Computed values

With DFT-r2SCAN, we obtain for interstitial H in a non-crystalline In-Si-Zn mixed oxide (In:Si:Zn = 3:1:2 by moles of metal) (mean over O sites coordinated by 1 In and 2 Zn) (remark: a learned potential made the glass; not checked against measurements) an energy relative to the mean O site, charge state +1 of -0.60 eV.
With DFT-HSE06, we obtain for a Si vacancy near the interface of SiO2 on Si(111) (8.0 Å into the Si from interface 1, at a site bonded to 4 Si) (remark: one site in one model) a net magnetic moment (spin only) in charge state -1 of 1 μB, a shortest Si···Si separation across the vacancy, charge state -1 of 2.81 Å and a largest local magnetic moment by Hirshfeld analysis, on Si, charge state -1 of 0.26 μB.
With r²SCAN-D4//ωB97X-D3(BJ), we obtain for the gas-phase dissociative electron attachment e⁻ + Ga(OH)(Me-amd)2 → Ga(Me-amd)2⁻ (rearranged) + OH (Me-amd: N,N'-dimethylacetamidinato) (remark: not checked against measurements) a thermochemical onset at 0 K of 3.21 eV.
With ωB97M-V//ωB97X-D3(BJ), we obtain for the gas-phase dissociation MnCp(CO)2(PF3)⁺ → MnCp(CO)(PF3) + CO⁺ (remark: not checked against measurements; the double hybrid and the other functionals disagree; a ground state's spin is unsure) a ΔE of dissociation at 0 K of 8.70 eV.
With r²SCAN+rVV10, we obtain for the Pt(001)/P4mm-PbZr0.5Ti0.5O3(001)/Pt(001) junction in short circuit (16 cation planes thick, ending in (Zr,Ti)O2 below and PbO above, ordered alloy, fcc Pt strained to fit the film, abrupt single-domain model, polarized toward the top interface, at the interface that the polarization points away from) (remark: not checked against measurements) an areal number density of film Ti to electrode Pt contacts of 12.6 per nm², a length of the shortest contact between titanium in the film and platinum in the electrode of 3.14 Å and a mean separation of film Ti and electrode Pt atoms in contact across the interface of 3.15 Å.
With HSE06//r²SCAN+rVV10, we obtain for the removal of one surface atom as CO(g) on diamond(100)-(2×1), with one H on each dimer atom, after adsorbing 2.0 O per nm² (1.01 nm² cell) (remark: not checked against measurements; a rebuilt layer, which a real surface needn't reach; an upper bound) a removal energy of the most easily removed site found, with surface species providing any ligands of 3.73 eV.
Calculations on the recoil ejection of O from the surface of (110)-oriented tungsten with 14.2 × 10¹⁴ oxygen atoms/cm² added to its bare surface (outward normal impulse on an outermost oxygen atom bound to the surface via 3 tungsten neighbors, recoil energy 7.217 eV, one trajectory in a 0.85 nm² simulation cell at 0 K) with r²SCAN molecular dynamics yield a vertical rise Δz of O at 6.04 fs of 0.53 Å, a vertical rise Δz of O at 13.99 fs of 1.05 Å, a vertical rise Δz of O at 26.02 fs of 1.57 Å, a vertical rise Δz of O at 43.04 fs of 2.07 Å and a vertical rise Δz of O at 64.04 fs of 2.54 Å.
Calculations on an intermediate in the gas-phase protonolysis reaction PtF6 + HBr → PtBrF5 + HF (triplet, whose only reacting bonds are the old Pt-F and the new H-F) with PW6B95-D3(BJ)//ωB97X-D3(BJ) (remark: not checked against measurements; strong spin-orbit coupling is left out) yield a H_rel (298 K, separated reactants as zero) of -133.7 kJ mol⁻¹.
Calculations on a Hf atom (bonded to 7 O at 2.02 to 2.29 Å; 2.1 Å from the defect's centre; 2.3 Å into the amorphous HfO2 from the interface) at an O dangling bond (backed by one Hf) (charge +1; 0.3 Å into the amorphous HfO2 from the interface) in a stack of HfO2 (amorphous) on WSe2 (monolayer) with HSE06 on HSE06+D3(BJ) geometries (remark: one small model of the interface; includes a wider rearrangement of the stack; atoms move off their sites) yield a ground-state IAO charge of Hf of 1.64 e.
With DFT-r2SCAN, we obtain for Al on Ge's site next to a vacancy of O in alpha-quartz GeO2 (P3121) (in its lowest form at each charge) (remark: the pair may not be bound; not checked against measurements) an ε(1-/0) − E_v of 2.75 eV, a linear pressure coefficient of ε(0/-1) − E_VBM of -28 meV/GPa and a d[E_C − ε(0/-1)]/dP of 69 meV/GPa.
Calculations on one impact of a neutral 25 eV Ar atom on β-Si3N4(0001) with 6.0 F and 6.0 NH per nm² (incident along the normal, aimed at a point 0.1 Å from the highest Si atom, on a line that passes 0.93 Å from F 1.1 Å above the top and 0.10 Å from Si 0.1 Å below the top, slab at 0 K, at the moment of the greatest force on the projectile) with DFT-r2SCAN (remark: not checked against measurements; one trajectory, not a mean) yield a relative potential energy (reference: substrate at rest, projectile far from the surface) of 6.78 eV.
With PBEsol on r²SCAN geometries, we obtain for sodium on the ruthenium site in Al3Ru2 (No. 139) (remark: not checked against measurements) a dissolution energy of Na with elemental bulk Na and Ru as reference states of 3.39 eV.
Calculations on boron on the aluminum site next to an aluminum vacancy in aluminium nitride (charge -1, spin 1, about C1 symmetry, nucleus: Al with 4 N at 1.87 to 1.93 Å, 3.02 Å from the atom with the most spin) with r²SCAN on HSE06 geometries yield a ²⁷Al quadrupolar coupling constant of 5.26 MHz and a local spin population from Voronoi analysis of -0.002 electrons.
With PBEsol ΔSCF on r²SCAN geometries, we obtain for a Hf atom (bonded to 1 N at 2.03 Å and 5 O at 2.11 to 2.21 Å; bonded to the added N; 3.2 Å into the monoclinic HfO2(010) from the electrode's outer plane) at N on O's site (4.5 Å into the monoclinic HfO2(010) from the electrode's outer plane) in a stack of Mo(110)/m-HfO2(010)/Mo(110) MIM structure with 5.6 added oxygen atoms per nm² (remark: atoms' shifts narrowly missed their lab check; one small model of the interface; the shift's zero is unsure by a few tenths of an eV; the frozen core made Hf's shifts 21% too large in test molecules) a Hf 4f core-level shift relative to the mean binding energy 3 to 5.5 Å from the metal in defect-free monoclinic HfO2(010) of -0.68 eV, a Hf 4f initial-state BE shift relative to the average for atoms between 3 and 5.5 Å from the metal in pristine monoclinic HfO2(010) of -0.52 eV and a Hf 4f core-level shift due to final-state effects, taking as reference the mean line 3 to 5.5 Å from the metal in the defect-free monoclinic HfO2(010) film of -0.16 eV.
Calculations on the recoil ejection of F from the surface of aminated monoclinic HfO2(001), with 3.8 bridging NH2 and 3.8 bridging OH per nm², then modified (added HF: 0.9 per nm²) (10.18 eV primary knock-on atom F, 1.60 Å deeper than the outermost atom, 2 F–Hf bonds to the slab, directed along the normal toward vacuum, 1.06 nm² cell, 0 K, one simulation) with r²SCAN molecular dynamics (remark: the fragment may still share charge with the slab where its flight was stopped) yield a potential energy change ΔV at 42.93 fs along the trajectory of 4.47 eV, a potential energy change ΔV at 49.37 fs along the trajectory of 4.84 eV, a potential energy change ΔV at 57.42 fs along the trajectory of 5.12 eV, a potential energy change ΔV at 65.81 fs along the trajectory of 5.29 eV and a potential energy change ΔV at 74.47 fs along the trajectory of 5.60 eV.
With r²SCAN on HSE06 geometries, we obtain for hafnium on the zirconium site next to titanium on the zirconium site in m-zirconium(IV) oxide (charge -1, spin 1/2, about C1 symmetry, nucleus: O with 1 Hf at 2.12 Å, 1 Ti at 2.18 Å and 2 Zr at 2.23 Å, 2.18 Å from the atom with the most spin) (remark: in a test radical the isotropic part was over 25% off the all-electron value) an isotropic ¹⁷O hyperfine constant A_iso of -0.44 MHz and an A_dip(¹⁷O) (A∥ = A_iso + 2A_dip) of -2.33 MHz.
Calculations on an interstitial O atom in the subsurface layers of the Co/Si-terminated CoSi(100) slab (adsorbate density 10.3 O nm⁻² (8/cell), lowest-energy position of the weakest-bound atom for depths from 2.15 to 4.3 Å, remaining adsorbates on the surface) with BEEF-vdW on rescaled rev-vdW-DF2 geometries (remark: the same calculation in rev-vdW-DF2 missed its lab check on pure metals; reference state: metastable, as a structure with a displaced host atom lies lower) yield an energy relative to adsorbed O of 2.87 eV.
With DFT-r2SCAN, we obtain for interstitial Mn in WO3 (P21/c) a nearest-neighbor Mn-O distance (charge state +4) of 1.90 Å, a nearest-neighbor Mn-O distance (charge state +3) of 1.95 Å and a nearest-neighbor Mn-O distance (charge state +2) of 2.09 Å.
Calculations on gaseous ICl3 (name: iodine trichloride) with binary-encounter-Bethe (BEB) theory on Hartree-Fock orbitals with an ωB97M-V threshold (remark: this method missed its lab check) yield a total electron ionization (EI) cross-section maximum of 13.7 Å².
Calculations on vacancy-compensated Be-doped HfO2 in the antipolar Pbca structure, 3.12% Be on cation sites, 1.56% V_O on O sites (on a (001) polar-phase template at -2% epitaxial strain, in its own energetically favored orientation, one Hf31BeO63 quasirandom configuration) with HSE06 on r²SCAN+rVV10 geometries (remark: not checked against measurements) yield a calculated E_g (counting any defect levels) of 5.35 eV.
With DFT-r2SCAN, we obtain for vacancy-mediated indium diffusion in zirconium(III) nitride (No. 225) (on the N sublattice, in a pair with one N vacancy) (remark: this method missed its lab check) an extrinsic diffusion activation energy (fixed vacancy concentration) of 2.96 eV.
Calculations on antimony on the magnesium site in MgSe8Zn7 (No. 216) (alloy with ordered site occupancies, growth conditions best suited to forming the defect, μ_Sb − μ_Sb(elemental) = 0 eV, μ_Mg − μ_Mg(elemental) = -2.46 eV) with r²SCAN with HSE06 band edges (remark: an unsure finite-size correction; not checked against measurements) yield a ΔE_f(q = +3) with the Fermi energy at the VBM of -0.24 eV.
With r²SCAN molecular dynamics, we obtain for the recoil ejection of SiH3 from the surface of Si(110) with one H on every top Si atom and 9.6 per nm² of further H added (SiH3 group with 1 Si–Si back-bond and its Si at 2.44 Å below the outermost atom, launched as a whole with 8.292 eV along the outward normal, 1.25 nm² surface cell, T = 0 K, single trajectory) a Δz(SiH3, t = 118.01 fs) of 6.53 Å and a Δz(SiH3, t = 131.8 fs) of 7.02 Å.
With PBE0-D3(BJ)/SMD//B3LYP-D4, we obtain for F⁻-mediated splitting of Si(OSiH3)F2-OSiH3 (SiO2 model cluster) at its Si–O bond under aqueous conditions (without additional explicit water molecules, etchant 1 mol L⁻¹, associative route) (remark: this method missed its lab check; no saddle was found, so a constrained structure stands in for it; in ωB97M-V/SMD it lies below a neighboring minimum, so is no barrier from that side; with so few waters the separated reactants lie too high, so the etchant seems too reactive) a G(TS2) − G(separated reactants) for the Si–O bond-breaking step at 25 °C of 30.0 kJ mol⁻¹.